According to DFT (PBEsol), orthorhombic La₄SO₃Te₂ [C222] has an average distance between S and its 4 nearest neighbours of 2.610 Å.